Calculated properties

Compound & System & Theory & Remark & Result \\
\hline
thermal ALD of MoSi2 on Mo/Si-terminated tetragonal MoSi2(110) from MoH2Cp2, then SiH4, then H2 & doses: 10 Pa for 2 s then 100 Pa for 10 s then 100 Pa for 10 s, with 5 s purges & a mean-field microkinetic model on RPBE//rev-vdW-DF2 (worse than guessing on published processes) & this model missed its lab check; the precursor already loosens a ligand as it lands; the model has no sink for the precursor's carbon, so any that stays limits growth; no growth of MoSi2, with solid C favoured; that may be false, as this functional puts deposition too far uphill & net growth per cycle of molybdenum at a deposition temperature of 100 °C 0.00 atoms/nm²; net growth per cycle of silicon at a deposition temperature of 100 °C 0.00 atoms/nm² \\
Mo growth on Mo(110) by thermal ALD, half-cycle A: Mo(C$_{6}$H$_{6}$)$_{2}$, half-cycle B: CH$_{3}$OH & doses: 10 Pa for 2 s then 100 Pa for 10 s, with 5 s purges & a mean-field microkinetic model on optB88-vdW//rev-vdW-DF2 (worse than guessing on published processes) & this model missed its lab check; the model has no sink for the precursor's carbon, so any that stays limits growth; saturation is unsure, as dense layers rebuild the surface; no growth of Mo, with solid C favoured; that may be false, as this functional puts deposition too far uphill; the precursor alone deposits more if its residues can form a compound & net growth per cycle of molybdenum at a deposition temperature of 300 °C 0.00 atoms/nm² \\